Computed values

ordered MgTe0.2Se0.8 (space group Immm), +2% biaxial strain in the (100) plane, other dimensions held; DFT (PBEsol) (remark: doubtful); electron effective mass: 0.28 m_e
TlSeO2F (space group P21/m); DFT (PBEsol); formation energy: -1.1 eV/atom
HgSn2SeTe2 (space group I4/mmm); DFT (PBEsol); lowest optical phonon at the zone centre (negative if imaginary): -26.31 cm⁻¹
Fe-Cu-Ga compound FeCu2Ga (space group Fm-3m), at 6 GPa; DFT (PBEsol); density of states within about 0.2 eV of the Fermi level: 1.122 states/eV per atom; mean Fermi velocity: 2.406 10⁵ m/s; spin polarisation near the Fermi level: -73.26 %; elastic constant C11: 163.7 GPa; elastic constant C12: 185.7 GPa; elastic constant C44: 112.8 GPa
KLaSn2O6 (potassium lanthanum tin oxide) (space group P4/mmm), +1.2% uniaxial strain along [100]; r2SCAN meta-GGA (remark: doubtful); hole mass (harmonic mean over directions): 1.998 m_e
BeCu3S4 (beryllium copper sulfide) (space group P-43m); SevenNet-0 (machine-learned potential); volume: 17 Å³/atom
Pd-Ni-Au-Sn compound Pd6Ni2AuSn3 (space group C2/m); MACE-MPA-0 (machine-learned potential); formation energy: -0.4 eV/atom
GeSb2Te4 (space group R-3m), +4.5% biaxial strain in the (0001) plane; PET-OMat-S (machine-learned potential); energy relative to the unstrained cell: 13.54 meV/atom; mean in-plane stress, positive in tension: 1.472 GPa
SrNb2O6 (strontium niobium oxide) (space group Pbcn), on the lattice of CaNb2O6; DFT (PBEsol); electron effective mass: 2.76 m_e
GaAlCu2Rh2Ru2 (space group P4mm); r2SCAN meta-GGA; formation energy: -0.2 eV/atom
LiLuO2 (lithium lutetium oxide) (space group I41/amd), +0.75% biaxial strain in the (110) plane; DFT (PBEsol); volume: 12 Å³/atom
Pt-Al compound Pt3Al5 (space group Cmmm); DFT (PBEsol); formation energy: -0.7 eV/atom